DFT results

UCo₄B [#191] was studied in HSE06 (remark: doubtful), where its largest atomic spin magnetic moment equals 2.775 μ_B.

The (1 1 0) facet of BaYAgSe₃ [#63] (film thickness 8.1 Å) was studied in LDA, where its electron affinity χ equals 3.0 eV.

The (112̄0) facet of Mo₄GaGeC₂ [#187] (film thickness 7.7 Å) was studied in LDA, where its density of states within about 0.2 eV of the Fermi energy equals 0.610 states/eV per atom.

LaScPd₆ [#123] was studied in r2SCAN, where its density of states within about 0.4 eV of the Fermi energy equals 0.419 states/eV per atom.

A neutral indium-on-silver antisite defect in Ag₂InNiF₈ [#10] (calculated in a cell of 24 atoms) was studied in rVV10, where its density of states within about 0.4 eV of the Fermi energy equals 0.138 states/eV per atom, its spin polarization near the Fermi level equals -25.40 %, its net spin magnetic moment per cell equals 4 μ_B and its largest atomic spin magnetic moment equals 1.682 μ_B.

The (110) surface of Nb2VMo [Fm-3m] (4.5 Å film) was studied in PBEsol, where its γ_surf equals 2.6 J/m2.

Within HISS, the (001) surface of Co2Pt2Cu3 [C2/m] (11.9 Å film) is found to have a magnetic moment of 0.7 μB/atom.

Within PBEsol, copper substituting for lithium in LiInW₂O₈ (lithium indium tungstate) [#15] (substituted fraction x = 1/4) is found to have a ΔE_sub of 3.4 eV.